HSE run on NiAu5In4 (space group #2), Ga-on-In substitution (next to 4 Au and 2 Ni), 1 in 12 finished: density of states within about 0.4 eV of the Fermi level = 0.320 states/eV per atom
r²SCAN run on La9Ga4 (space group #87) finished: volume = 30.8 Å³/atom
optB88-vdW run on AuCu3Sn2Bi2 (space group #156), neutral Bi-site vacancy (next to 3 Au and 3 Cu), 32-atom cell finished: density of states within about 0.4 eV of the Fermi level = 0.412 states/eV per atom
r²SCAN run on MnPt2Sn4 (space group #166) finished: lattice constant a = 4.374 Å, lattice constant c = 27.40 Å, density = 10.10 g/cm³, mean distance to the nearest neighbour = 2.710 Å, shortest distance between two atoms = 2.643 Å
GGA-PBEsol run on (1 0 0)-oriented CaZn2Al2 surface (space group #139), 4.1 Å film finished: calculated band gap = 0.00 eV
r2SCAN+rVV10 run on Ag2SnSSe2 (space group Cmc21), (010) surface, 10.9 Å film finished: surface energy = 0.37 J/m2
GGA-PBEsol run on (1 0 0)-oriented SrCu2Si2 surface (space group #139), 8.3 Å film finished: density of states within about 0.2 eV of the Fermi level = 0.379 states/eV per atom
r²SCAN run on CdNiC2O6 (space group #148), neutral C-site vacancy, 40-atom cell finished: mean outward shift of the defect site's first shell of neighbours = 0.167 Å, largest shift of a host atom = 0.407 Å
HSE03 run on MgCoO3 (space group R-3), (0001) surface, 18.0 Å film finished: net moment = 0.20 μB/atom
r²SCAN run on LaPdZn11 (space group #2), In-on-Zn substitution (next to 1 Pd and 9 Zn), 1 in 22 finished: density of states within about 0.4 eV of the Fermi level = 0.301 states/eV per atom
r²SCAN run on (1 1 0)-oriented In2AsSb surface (space group #26), 7.7 Å film finished: mean distance to the nearest neighbour = 2.658 Å, distance between the film's outermost nuclei = 5.986 Å, shortest distance between two atoms = 2.564 Å
r2SCAN+SOC run on (1 0 0)-oriented VMo8 surface (space group #139), 9.3 Å film finished: surface energy = 3.48 J/m2
HSE run on Mg4Cd6Se3STe6 (space group #5) finished: mean distance from Se to its 4 nearest neighbours = 2.685 Å, mean distance from S to its 4 nearest neighbours = 2.593 Å
EAM (force field) run on ZrTaCoNi3 (space group R3m) finished: shear modulus (Hill average) = 67.57 GPa, Young's modulus (Hill average) = 177.9 GPa, highest zone-centre vibration of the computed cell = 397.7 cm⁻¹, energy of mixing from ZrTaCo4 and ZrTaNi4 in the F-43m structure = 0.920 meV/atom, Poisson's ratio (Hill average) = 0.317, longitudinal speed of sound in a polycrystal = 4.854 km/s
GGA-PBEsol run on SnGe2Si4 (space group #1), Sb-on-Ge substitution (site 3 of 4), 1 in 8 finished: density of states within about 0.4 eV of the Fermi level = 0.216 states/eV per atom
GGA-PBEsol run on NiVO4 (space group #12) finished: lattice constant a = 11.55 Å, lattice constant b = 3.702 Å, lattice constant c = 6.301 Å, density = 4.491 g/cm³, mean distance to the nearest neighbour = 1.770 Å, β of the conventional cell = 107.7 °
r2SCAN+SOC run on Mg3Au2Zn (space group #123), Hg-on-Au substitution, 1 in 16 finished: density of states within about 0.4 eV of the Fermi level = 0.285 states/eV per atom
mBJ run on 2H-copper aluminum oxide (space group #194), Te-on-Cu substitution, 1 in 8 (remark: doubtful) finished: net spin moment of the cell = 0.125 μB, largest spin moment on one atom = 0.032 μB
MACE-MPA-0 (machine-learned potential) run on Zr2In (space group Cmcm) finished: shear modulus (Hill average) = 47.66 GPa, Young's modulus (Hill average) = 123.0 GPa, elastic constant C11 = 155.2 GPa, elastic constant C12 = 77.12 GPa, elastic constant C13 = 52.25 GPa, elastic constant C33 = 206.3 GPa
GGA-PBEsol run on NiAg2Cu5 (space group #160) finished: lattice constant a = 2.638 Å, lattice constant c = 50.49 Å
HSEsol run on (11-20)-oriented ScPdGa surface (space group #187), 6.5 Å film (remark: doubtful: it includes the strain energy of another functional's geometry) finished: surface energy = 1.81 J/m2
HSE run on La2Pd3TiGe4 (space group #21), Pt-on-Pd substitution (5-fold site), 1 in 9 finished: substitution energy = -0.39 eV
HISS run on (1 1 1)-oriented Mg8SiSn3 surface (space group #221), 3.8 Å film finished: ionization energy = 3.93 eV
HSE run on rubidium lithium molybdate (space group #9), Pd-on-Li substitution, 1 in 4 (remark: doubtful) finished: calculated widest gap near the Fermi level = 2.845 eV
PET-MAD-S 1.6 (machine-learned potential) run on Au2Cu4MgZn (space group C222) finished: bulk modulus = 117 GPa
DFT-LDA run on Ca2Ga3Al (space group Cm), (010) surface, 6.7 Å film finished: work function = 3.87 eV
r²SCAN run on La4IrRh3Au2 (space group #8) finished: density = 10.37 g/cm³, mean distance to the nearest neighbour = 2.786 Å, lattice constant a = 8.007 Å, lattice constant b = 7.885 Å, lattice constant c = 7.626 Å, β of the conventional cell = 105.3 °
r2SCAN+SOC run on (0 0 1)-oriented Pt2Pd5 surface (space group #12), 12.2 Å film (remark: doubtful: it includes the strain energy of another functional's geometry) finished: surface energy = 1.85 J/m2
GGA-PBEsol run on SrPdGa (space group #189) finished: volume = 21.5 Å³/atom
MACE-MPA-0 (machine-learned potential) run on PbFe2HfO6 (space group #31) (remark: not the ground state) finished: volume = 12.1 Å³/atom
ωB97X run on SnGe6S3Te4 (space group #8), neutral S-site vacancy (next to 3 Ge), 28-atom cell finished: calculated widest gap near the Fermi level = 3.946 eV, calculated gap between filled and empty levels = 3.946 eV
HSE run on Sc4Pd2CuGa (space group R-3m), neutral Cu-on-Ga antisite, 32-atom cell finished: density of states within about 0.4 eV of the Fermi level = 0.480 states/eV per atom